Simulation summary

## melt-quenched amorphous In21.2Ga18.8O60
r2SCAN+rVV10 results
remark: a learned potential made the glass
mass density: 6.203 g/cm^3
Young's modulus E: 115.288 GPa
average cation coordination: 5.220
mean nearest-neighbour bond distance: 2.053 angstrom
energy of formation from the elements: -1.888 eV/atom

## melt-quenched amorphous Si25K8.1P3.7O63.2
r2SCAN+rVV10 results
remark: a learned potential made the glass
mass density: 2.244 g/cm^3
Young's modulus E: 42.836 GPa
average cation coordination: 4.525
mean nearest-neighbour bond distance: 2.003 angstrom
energy of formation from the elements: -2.814 eV/atom

## melt-quenched amorphous Si29.8Al9.4O34.6N26.1
r2SCAN+rVV10 results
remark: a learned potential made the glass
mass density: 2.877 g/cm^3
Young's modulus E: 163.435 GPa
average cation coordination: 4.094
mean nearest-neighbour bond distance: 1.726 angstrom
energy of formation from the elements: -2.102 eV/atom

## melt-quenched amorphous germanium-tellurium (18 at.% Ge and 82 at.% Te)
r2SCAN+rVV10 results
remark: a learned potential made the glass
mass density: 5.47 g/cm^3

## melt-quenched amorphous Al21.5Ba10.3Hf7.7La3.4O44.4N12.5
r2SCAN+rVV10 results
remark: a learned potential made the glass
mass density: 5.26 g/cm^3

## amorphous zirconium-tantalum-iron (73 at.% Zr, 20 at.% Ta and 7 at.% Fe)
r²SCAN results
remark: a learned potential made the glass; some cells are partly ordered
mass density: 8.28 g/cm^3

## amorphous In52Sn28Zn20 oxide
r2SCAN+rVV10 results
remark: a learned potential made the glass
mass density: 6.58 g/cm^3

## melt-quenched amorphous Ta20.6Si9.3O70.1
r2SCAN+rVV10 results
remark: a learned potential made the glass
mass density: 5.957 g/cm^3
Young's modulus E: 84.691 GPa
average cation coordination: 5.092
mean nearest-neighbour bond distance: 1.862 angstrom
energy of formation from the elements: -3.001 eV/atom

## amorphous Si89Al11 oxynitride with 30% N
a learned potential results
mass density: 2.578 g/cm^3
total atomic number density: 77.355 atoms/nm³
mean coordination of the cations: 4.002

## melt-quenched amorphous Ti20Ga13Ta2.1O64.9
r2SCAN+rVV10 results
remark: a learned potential made the glass
mass density: 4.702 g/cm^3
Young's modulus E: 117.810 GPa
average cation coordination: 5.319
mean nearest-neighbour bond distance: 1.931 angstrom
energy of formation from the elements: -2.841 eV/atom

## melt-quenched amorphous germanium-antimony-selenium (38 at.% Ge, 26 at.% Sb and 36 at.% Se)
r2SCAN+rVV10 results
remark: a learned potential made the glass
mass density: 5.184 g/cm^3
Young's modulus E: 32.748 GPa
average atomic coordination: 3.090
mean nearest-neighbour bond distance: 2.581 angstrom
energy of formation from the elements: -0.035 eV/atom

## melt-quenched amorphous Hf19.1Al6.8Zr5.8Nb2.4O65.9
r2SCAN+rVV10 results
remark: a learned potential made the glass
mass density: 7.37 g/cm^3